Simulation summary

Compound	Symmetry	Case	Method	Remark	Result
isolated Zn adatom at the B-type step (triangular microfacet) on Ag(111)	-	-	transition-state theory on r2SCAN+rVV10	this method missed its lab check on barriers; a lower route may have been missed	hopping rate per path for step descent at 25 °C 1.2e+09 s⁻¹; hopping rate per path for step descent at 100 °C 5.4e+09 s⁻¹; hopping rate per path for step descent at 250 °C 3e+10 s⁻¹; hopping rate per path for step descent at 400 °C 7.6e+10 s⁻¹
Ge(100)(2×1) with two Br atoms per dimer (one on each Ge)	-	etch step (*Ge)GeBr3 + Cl2(g) → *GeCl + GeBr3Cl(g) (Cl2 breaking the last Ge-Ge back bond; once the site has reacted with 2 Br2), cell area 1.28 nm²	r2SCAN+rVV10	includes the strain of a crowded layer; its k-points omit Γ, so the gap may be too wide	vacuum-aligned HOMO level of the starting slab -6.27 eV; E_LUMO (slab, before reaction, vs. vacuum) -5.19 eV
amorphous phase of In-Ga-Zn-O with 2:3:1 cation stoichiometry	-	O atom (bonded to 1 In and 2 Ga; to 1 In, 2 Ga and 1 Zn without the defect; 3.19 Å from the defect) at interstitial H (charge +1; as a hydroxyl; nearest metals Ga at 2.3 Å, In at 2.6 Å, In at 2.7 Å, In at 2.9 Å and In at 2.9 Å)	r²SCAN	not checked against measurements; a learned potential made the glass; without the cell's charged background, about 0.2 eV higher per unit of positive charge; with the core hole its sign may differ	O 1s binding energy shift in the initial-state approximation, relative to the O mean in the pristine film 0.16 eV; O 1s BE shift (initial state only, same atom, defective minus pristine) 0.20 eV
bond scission in MoCl₄* giving MoCl₃* + Cl* on Si-terminated tetragonal MoSi₂(112) after adsorption of an additional 16.9 Si atoms nm⁻²	-	supercell area of 1.24 nm²	rev-vdW-DF2	the layer has a lower arrangement that the search missed; the surface itself rearranges; counts from the reactant's rearranged layer; the barrier may be too low, as DFT didn't follow the whole path	Mo–Cl distance in the transition state, breaking bond 3.05 Å; ν_imag of the transition state (magnitude, slab frozen) 169 cm-1; net QTAIM charge on the adsorbate in the transition state -1.43 e; ZPE correction to Ea,fwd -0.02 eV
wurtzite Al₀.₆₇Sc₀.₃₃N with 2.08% of the anions replaced by As	-	zero pressure, single Al₃₂Sc₁₆N₄₇As SQS realization, lowest switching path found with all atoms free to move independently, 48 f.u.	r²SCAN	not checked against measurements	activation barrier for ferroelectric switching 57.0 meV per formula unit
surface reaction H₂O* → OH* + H* over Ru(0001) at a Me-amd coverage of 3.1 per nm²	-	1.59 nm² cell, Me-amd: N,N'-dimethylacetamidinate	harmonic transition-state theory on rev-vdW-DF2	this method missed its lab check on clean surfaces' barriers	decadic logarithm of the forward rate coefficient in s⁻¹ at 200 °C 10.0; decadic logarithm of the forward rate coefficient in s⁻¹ at 300 °C 10.5; decadic logarithm of the forward rate coefficient in s⁻¹ at 400 °C 10.9; log₁₀(k_−1/s⁻¹), reverse step, per site with θ = 1 for each reacting adsorbate, T = 300 °C 4.9
[Cd(C₂H₇NO)₂(H₂O)₂]²⁺ dissolved in water	-	distorted octahedral, singlet, ligand bound by 2 alcohol OH and 2 amine N, protonated at coordinated alcohol O ×2; ligand, in any protonation state: ethanolamine	ωB97M-V/SMD//B3LYP-D4 with no outer waters	-	q_IAO(Cd) 1.53 e; mean intrinsic atomic orbital charge per ethanolamine ligand 0.18 e; average H2O ligand charge (IAO) 0.06 e; charge of the most positive hydrogen atom in the intrinsic atomic orbital basis 0.431 e
amorphous phase of In-Ga-Zn-O with 3:2:1 cation stoichiometry	-	random O atom, undefected	r2SCAN with half a core hole	such values missed their lab check; a learned potential made the glass	spectral center of mass of the oxygen K-edge XAS within 528–548 eV, after 1 eV broadening and alignment to the measured ZnO peak, mean over 64 sites 538.76 eV; O K-edge absorption centroid (528–548 eV, 1 eV broadening, calibrated to the measured ZnO peak, minimum over 64 sites) 538.06 eV; center of gravity of the O K-edge absorption spectrum between 528 and 548 eV (broadened by 1 eV, calibrated against the measured peak of ZnO, highest of 64 sites) 539.37 eV; site-to-site variation (1σ) in the O K-edge XAS centroid energy across 64 sites 0.30 eV; site-averaged O K-edge NEXAFS centroid for the 16 atoms with a first coordination shell of 2 In and 1 Ga (528–548 eV window, 1 eV broadening, calibrated to the experimental peak position of ZnO) 538.62 eV; site-averaged O K-edge NEXAFS centroid for the 6 atoms with a first coordination shell of 2 In and 2 Ga (528–548 eV window, 1 eV broadening, calibrated to the experimental peak position of ZnO) 538.80 eV
substitutional Ga on the Si site near the interface of Si₃N₄ on the polar faces of Al₀.₂₅Ga₀.₇₅N	-	2.8 Å into the amorphous Si3N4 from interface 2, the N face, (000-1), of Al0.25Ga0.75N against Si3N4, at a site bonded to 4 N, Fermi level at the VBM of Al0.25Ga0.75N, against α-Ga and Si	HISS	one site in one model; a hybrid's energy for a metal is a doubtful reference; not checked against measurements	ΔEf, charge state -2 7.93 eV
monoclinic Ga₂O₃	-	chromium incorporated on the gallium sublattice (Cr_Ga), octahedrally coordinated Ga site, +1 charge state, spin with 2 unpaired electrons	r²SCAN	-	nearest-neighbor Cr–O distance 1.86 Å; radial force constant of the shortest Cr–O pair 8.2 eV/Å²; 2nd to 3rd shortest Cr–O interatomic distance 1.88 Å; Cr–O stretching force constant for the 2nd to 3rd nearest O atoms 5.2 eV/Å²; Cr–O distance (4th nearest O atom) 1.97 Å; Cr–O stretching force constant for the 4th nearest O atom 3.9 eV/Å²
amorphous In-Ga oxide (In:Ga = 1:1)	-	In atom (bonded to 6 O; 2.36 Å from the defect) at an O vacancy (charge +2; the missing O was bonded to 3 In and 1 Ga; nearest metals In at 2.4 Å, In at 2.4 Å, Ga at 2.5 Å, In at 2.6 Å and Ga at 3.1 Å)	r²SCAN	not checked against measurements; a learned potential made the glass; includes a lasting rearrangement of the glass; without the cell's charged background, about 0.2 eV higher per unit of positive charge; with the core hole its sign may differ	In 1s binding energy shift in the initial-state approximation, relative to the In mean in the pristine film 0.41 eV; In 1s BE shift (initial state only, same atom, defective minus pristine) 0.20 eV
the reaction cyclo[C(CH3)N(CH3)SiH2N(CH3)]* → SiH2N(C(CH3)(NCH3))(CH3)* on Ni/Si-terminated NiSi(010) (axes b < a < c)	-	-	harmonic transition-state theory on RPBE//rev-vdW-DF2	-	decadic logarithm of the forward rate coefficient in s⁻¹ at 200 °C 8.9; decadic logarithm of the forward rate coefficient in s⁻¹ at 300 °C 9.7; decadic logarithm of the forward rate coefficient in s⁻¹ at 400 °C 10.3; log10 of the reverse rate constant in s⁻¹ at 300 °C 9.1
tetragonal (P42/nmc) Hf0.75Zr0.25O2 with Mg on 6.25% of the cation sites and compensating vacancies on 3.12% of the O sites	-	stress-free, one quasi-random Hf23Zr7Mg2O62 cell	r2SCAN+rVV10	not checked against measurements; the tetragonal cell is distorted, and is tetragonal only on average	isotropic aggregate bulk modulus, (KV + KR)/2 182 GPa; polycrystalline shear modulus in the Hill approximation 78 GPa
reaction Pt(acac)2(g) + 6 H2O(g) → Pt(s) + 10 CO(g) + 13 H2(g)	-	acac: acetylacetonate	ωB97M(2) with measured sublimation enthalpies	the same calculation in ωB97M-V missed its lab check	ΔrH(298 K) 10.14 eV
clean Ta(110) surface	-	C atom (in CO; bonded to O, and to 4 Ta of the surface) of reacted W(CO)6 (split into C5O5W (on Ta) and CO (on Ta)), adsorbed at an areal density of 0.81/nm²	r2SCAN on r2SCAN+rVV10 geometries	other products may be lower	Q_Bader of C (ground state) -0.42 e; Bader charge on core-ionised C, counting the hole's positive charge -0.83 e; core-hole-induced increase in the adsorbate's Bader electron count (overestimates CT) 1.01
shorted MIM structure with cobalt-terminated CoAl(001) plates and a (001)-oriented P4mm PbZr₀.₅Ti₀.₅O₃ insulator	-	17 cation planes thick, ending in PbO, ordered alloy, CsCl-type CoAl strained to fit the film, abrupt single-domain model	r2SCAN+rVV10	not checked against measurements; sensitive to spin	displacement field D in the middle of the film 79.0 μC cm⁻²
transition state of the gas-phase reaction MoH2Cp2 + SiCl(OSiH3)3 → MoHCp2Cl + SiH(OSiH3)3	-	singlet path; second reactant: a molecular model of a chloride; surface modeled: silica	ωB97X-D3(BJ)	-	d(Si–H) of the forming bond 1.48 Å; BO_Mayer(Si–H) of the forming bond 0.75
(NH₂ + H)/AlN(101̄0) (one Al-NH₂ bond per top Al, one N-H bond per top N)	-	N atom (bonded to 2 C and Hf) of intact adsorbed Hf(NMe2)4, adsorbed at an areal density of 1.08/nm²	r2SCAN ΔSCF on r2SCAN+rVV10 geometries	its lab check passed, but had no case like this	BE(N 1s) relative to E_vac of the surface prior to adsorption (single-line experimental calibration) 401.22 eV; ΔEB(N 1s) relative to the substrate line 0.35 eV; initial-state contribution to the N 1s core-level shift relative to the substrate peak -0.25 eV; final-state contribution to the N 1s core-level shift relative to the substrate peak 0.60 eV
amorphous Ga-Zn mixed oxide with a molar Ga-to-Zn ratio of 1:1	-	Zn atom (bonded to 4 O; 2.78 Å from the defect) at interstitial H (charge -1; as a hydroxyl; nearest metals Zn at 2.6 Å, Ga at 2.6 Å, Zn at 2.7 Å, Zn at 2.8 Å and Ga at 2.9 Å)	HSE06 on r2SCAN geometries	such values missed their lab check; a learned potential made the glass; metals trap two of the electrons; the sign means little, as η is near 1	⁶⁷Zn quadrupole coupling C_Q (eQV_zz/h) 28.9 MHz
HF-mediated Zr–O bond scission in the ZrO₂ model cluster Zr(OH)₃-OZr(OH)₃ in water	-	extra explicit waters: 6, etchant: 1 M, path: new group binds to the metal first	r2SCAN-D4/SMD//B3LYP-D4	this method missed its lab check; the vibrations don't confirm a saddle; includes the metal's uptake of water; the metal may hold too few waters; forms with a further bridge, which can be much lower, were left out	ΔG(isolated reactants → Zr–O cleavage TS4) at 25 °C -89.4 kJ mol⁻¹
ZrHfO₄	Pc, #7	fluorine incorporated on the oxygen sublattice neighboring yttrium incorporated on the hafnium sublattice (F_O–Y_Hf), ordered phase of the alloy, minimum-energy defect configuration at each q	DD-r2SCAN	not checked against measurements	relaxation volume in charge state -2 with the Fermi level at the valence band maximum 11.6 Å3; relaxation volume (charge state -2, electron reservoir at the CBM) 7.3 Å3; rate of change of the formation energy with equibiaxial tensile strain in (001), charge -2, Fermi level at the top of the valence band -117 meV/%; dE^f/dε under [100] uniaxial tension, charge state -2, EF = EV 13 meV/%
elementary step Ta(CH₃)₃Cl₂* → Ta(CH₂)(CH₃)₂Cl₂* + H* on the H-precovered (17.2 per nm²) Al-terminated Al₃Ta(110) surface	-	supercell area of 1.4 nm²	harmonic transition-state theory on RPBE//rev-vdW-DF2	the surface itself rearranges; the layer rearranges into a higher form than its reference, and a lower one may exist; the search may have missed a lower arrangement of the layer; may include a further rebuilding of the surface; a lower path may have been missed; may be too fast, as any rise to the separated fragments isn't counted	log10 of the reactive sticking coefficient at 300 °C, neglecting site blocking by the layer -26.2
an extra Hf atom in amorphous Ta39Al14N47	-	relaxed from the largest voids, mean over sites	RPBE on r2SCAN geometries	the same calculation in r2SCAN missed its lab check; a learned potential made the glass; single hops understate the barrier to diffusion	min Em (single hop) 2.00 eV; saddle-point solution energy of the lowest-barrier hop vs. bulk Hf 2.18 eV
amorphous In-Ga mixed oxide with a molar In-to-Ga ratio of 1:5	-	Ga atom (bonded to 5 O at 1.83 to 2.02 Å), pristine, quenched model 3	r2SCAN with semicore states	such values missed their lab check; a learned potential made the glass	⁷¹Ga quadrupole coupling constant (C_Q) -15.8 MHz
bare Ti(0001) surface	-	ordered monolayer of the phosphonic acid C8H19O3P (R-PO(OH)2 → RPO3H* + ½ H2, R = octyl), packing density 4.49 molecules/nm², 1 per supercell	BEEF-vdW on rev-vdW-DF2 geometries	not checked against measurements; r2SCAN+rVV10's magnetism here may be an artefact; without spin, though the layer may be magnetic	reaction energy per molecule relative to the uncoated surface and gas-phase molecules (negative = favorable) -3.84 eV
gaseous CoCp(chd)	-	name: (1,3-cyclohexadiene)(cyclopentadienyl)cobalt	PBE0-D3(BJ)//ωB97X-D3(BJ)	not checked against measurements; the double hybrid and the other functionals disagree	vertical ionization potential 6.54 eV; AIE 6.19 eV; adiabatic EA 0.07 eV; negative-ion vertical detachment energy 0.41 eV
amorphous Ga-Zn mixed oxide with a molar Ga-to-Zn ratio of 2:1	-	O atom (bonded to 1 Ga and 2 Zn at 1.84 to 1.93 Å), pristine, quenched model 8	LAK on r2SCAN geometries	such values missed their lab check; a learned potential made the glass	¹⁷O C_Q 4.66 MHz
W	Im3̄m, #229	solute element Al at the (110)-oriented free surface, on unreconstructed stepped (5 4 1̄) with 11.6 Å terraces and step edges parallel to [11̄1], one Al every 8.2 Å along the step direction	r2SCAN+rVV10 on rescaled PBEsol geometries	this method missed its lab check	energy gain on moving from the preferred terrace site to the preferred step site (positive if more stable at the step) 0.23 eV; step energy change Δβ per unit length (Al moved from terrace to step) -29 meV/Å; log₁₀ of the step/terrace Boltzmann population ratio per site at 25 °C (lowest-energy site of each, dilute limit) 4.0; log₁₀ of the step/terrace Boltzmann population ratio per site at 200 °C (lowest-energy site of each, dilute limit) 2.5; log₁₀ of the step/terrace Boltzmann population ratio per site at 400 °C (lowest-energy site of each, dilute limit) 1.8
the gas-phase ligand exchange HfI4 + SiCl4 → HfClI3 + SiCl3I	-	-	PW6B95-D3(BJ)//ωB97X-D3(BJ)	not checked against measurements	enthalpy change of the reaction at 298 K 5.3 kJ mol⁻¹
Si diffusion along the Ir(111)/Ti-terminated TiN(111) coincidence interface	-	lattices matched 16:13 by surface cells, in-plane rotation 13.9°, TiN lattice strained to fit by 0.8% and 0.8%	GGA-PBEsol	the same calculation in r2SCAN missed its lab check; an idealized interface; metastable, as the host can rebuild around the defect	E(Si_Ir + V_Ir pair) − E(most stable Si state there) 1.31 eV
acid ionization [Au(C₂H₄NO₂)(H₂O)](aq) ⇌ H⁺(aq) + [Au(C₂H₄NO₂)(OH)]⁻(aq)	-	ligand, in any protonation state: glycinate	PBE0-D3(BJ)/SMD//B3LYP-D4 with 12 explicit outer waters	the same calculation in ωB97M-V/SMD missed its lab check; the method's mean absolute error on like measurements is 2.2 log units	dissociation constant (pKa, 25 °C) 4.6
H at one N site 4.8 Å deep in the N-terminated ε-TaN(101̄1) slab	-	-	BEEF-vdW on rescaled rev-vdW-DF2 geometries	the same calculation in rev-vdW-DF2 missed its lab check on pure metals	substitution energy (H taken from gaseous ½ H2, N returned to gaseous NH3 minus 3/2 H2) 2.85 eV